Computed values

At the r2SCAN+rVV10 level, GaBr (Fm-3m, No. 225) shows a net magnetic moment μ of 0.0 μ_B/atom.

According to GGA-PBE, CsIrSi (P4/nmm, No. 129) has a net magnetic moment μ of 0.0 μ_B/atom.

According to r²SCAN, WNi2P3 (P-6m2, No. 187) has a net magnetic moment μ of 0.0 μ_B/atom.

At the r²SCAN level, CaNd2SnC (P4/mmm, No. 123) (remark: 4f moments left out) shows a net magnetic moment μ of 0.0 μ_B/atom.

According to r2SCAN+rVV10, PbSe (Cmcm, No. 63) has a net magnetic moment μ of 0.0 μ_B/atom.

At the r²SCAN level, Mg3PtAu2In3 (P-62m, No. 189) shows a net magnetic moment μ of 0.0 μ_B/atom.

According to r²SCAN, CuSnF6 (P-1) has a net magnetic moment μ of 0.0 μ_B/atom.

At the r²SCAN level, ScIrSb (F-43m, No. 216) shows a net magnetic moment μ of 0.0 μ_B/atom.